First-principles data

crystal & system & functional & remark & trap energy ET − EV for the +1/0 transition, with EV of 4H-SiC [eV] & ε(+1/0) relative to the conduction band minimum of 4H-SiC, measured downward [eV] & +1/0 CTL referenced to the VBM of amorphous SiO₂ [eV] & (+1/0) charge transition level below the CBM of amorphous SiO₂ [eV] \\
\hline
C on Si's site near the interface of SiO2 on 4H-SiC(1-100) & 1.3 Å into the amorphous SiO2 from interface 1, at a site bonded to 4 O & HSE06 & one site in one model; one charge is only metastable; this method missed its lab check & -0.37 & 3.51 & 1.81 & 5.66 \\